Calculated properties

quartz (silicon(IV) oxide) (P3$_{2}$21, No. 154), Hf on the Si site next to Zr on the Si site, charge -1, spin 1/2, about C1 symmetry, nucleus: O with 1 Si at 1.59 Å and 1 Zr at 1.97 Å, 1.97 Å from the atom with the most spin by hybrid DFT (HSE06) (remark: a lower, rearranged state exists) -> local p-channel spin population (PAW-sphere projection) 0.006 electrons
magnesium monoxide, Sc on the Mg site next to a Mg vacancy, charge 0, spin 1/2, about Cs symmetry, nucleus: O with 6 Mg at 2.08 to 2.14 Å, 2.93 Å from the atom with the most spin by hybrid DFT (HSE06) (remark: HSE06, which gave the structure, may spread the hole too far) -> local p-channel spin population (PAW-sphere projection) 0.027 electrons
alpha-aluminium oxide (R$\bar{3}$c, No. 167), Si on the Al site next to Zn on the Al site, charge +1, spin 1/2, about C1 symmetry, nucleus: O with 3 Al at 1.86 to 1.95 Å and 1 Zn at 2.07 Å, with the most spin by hybrid DFT (HSE06) -> local p-channel spin population (PAW-sphere projection) 0.176 electrons
aluminium nitride, Au on the Al site, charge +1, spin 3/2, about C3v symmetry, nucleus: N with 3 Al at 1.89 to 1.90 Å and 1 Au at 2.12 Å, 2.12 Å from the atom with the most spin by hybrid DFT (HSE06) -> local p-channel spin population (PAW-sphere projection) 0.283 electrons